DFT results

| compound | space group | system | functional | mean nearest-neighbour distance [Å] | minimum first-shell distance around Ba [Å] | maximum first-shell bond length around barium [Å] |
|---|---|---|---|---|---|---|
| Ba$_2$H$_2$Se | I4/mmm | uniaxial strain ∥ [100]: +1.6%, transverse dimensions constant | DFT-HSE06 | 2.812 | 2.636 | 2.650 |